First-principles data

Task: estimate the r²SCAN result for BCuS2 in Pca21.
Answer: net moment 0.00 μB/atom

Task: estimate the r²SCAN result for Co13Ni3 in Amm2.
Answer: net moment 1.59 μB/atom

Task: estimate the r²SCAN result for ZnMo3S4 in P1.
Answer: net moment 0.00 μB/atom

Q: What does r²SCAN give for La6O12U in R-3?
A: The net moment is 0.00 μB/atom.

Task: estimate the r2SCAN+rVV10 result for As3FePt3Sb3Te2 in P21.
Answer: net moment 0.00 μB/atom

Task: estimate the r²SCAN result for Al44MgSi14Th in P4.
Answer: net moment 0.00 μB/atom

Q: What does HSE give for DyK3O6Sc2 in C2/m (remark: 4f moments left out)?
A: The net moment is 0.00 μB/atom.

Q: What does r2SCAN+rVV10 give for Ba2Cu2Si2Y in R-3m?
A: The net moment is 0.00 μB/atom.

Task: estimate the r2SCAN+rVV10 result for BiS6Sb3 in P21/m.
Answer: net moment 0.00 μB/atom

Q: What does r2SCAN+rVV10 give for CdGe2Li4Se5Te2 in Cc?
A: The net moment is 0.00 μB/atom.

Task: estimate the r²SCAN result for Li2N4Ti3 in R-3m.
Answer: net moment 0.00 μB/atom

Task: estimate the r²SCAN result for Hf3NiPt2 in Pnma.
Answer: net moment 0.00 μB/atom

Task: estimate the HSE result for CaF8LiNaZr in C2.
Answer: net moment 0.00 μB/atom

Task: estimate the HSE result for ordered Mg0.2Zn0.8O in Cmc21.
Answer: net moment 0.00 μB/atom

Q: What does r2SCAN+rVV10 give for GaLaSi in I41md?
A: The net moment is 0.00 μB/atom.

Task: estimate the r²SCAN result for BGe15Rh16 in Pm.
Answer: net moment 0.00 μB/atom

Q: What does r²SCAN give for AsHfNSr in P4/nmm?
A: The net moment is 0.00 μB/atom.

Q: What does r2SCAN+D4 give for lanthanum dibromide (LaBr2) in P-3m1?
A: The net moment is 0.00 μB/atom.

Task: estimate the r²SCAN result for AlMg2 in Fddd.
Answer: net moment 0.00 μB/atom

Q: What does r2SCAN+rVV10 give for LiO3Pa in R-3m?
A: The net moment is 0.00 μB/atom.

Q: What does r²SCAN give for Mn2FeRu5 in P4/mmm?
A: The net moment is 0.02 μB/atom.

Task: estimate the HSE result for boron monoselenide (BSe) in P63/mmc.
Answer: net moment 0.00 μB/atom

Q: What does r2SCAN+rVV10 give for ordered Mg1.5Hg0.5SnSe4 in C2/m?
A: The net moment is 0.00 μB/atom.

Q: What does r2SCAN+U give for O12V5 in P-1?
A: The net moment is 0.00 μB/atom.

Task: estimate the HSE result for ordered Mg1.4Zn0.6NiO3 in Imm2.
Answer: net moment 0.00 μB/atom

Q: What does r²SCAN give for RbPaO3 in Pm-3m?
A: The net moment is 0.00 μB/atom.

Task: estimate the SCAN result for MnNbSi in P-62m.
Answer: net moment 0.00 μB/atom

Task: estimate the r²SCAN result for Ni9RuCu2 in P-3m1.
Answer: net moment 0.60 μB/atom

Q: What does r²SCAN give for AgNb3S6 in P63/mcm?
A: The net moment is 0.00 μB/atom.

Q: What does r²SCAN give for As5CaLa3NaPt5 in Cc?
A: The net moment is 0.00 μB/atom.

Q: What does r²SCAN give for CsNbTe2 in P63/mmc?
A: The net moment is 0.00 μB/atom.

Q: What does r²SCAN give for Bi2MgO4 in P42/mbc?
A: The net moment is 0.00 μB/atom.